Simulation summary

With rigid-ion Morse (force field), we obtain for Ti₂CaBaO₆ [R3m, rhombohedral] (remark: doubtful) a lowest zone-centre optic mode frequency (negative when imaginary) of 45.17 cm⁻¹.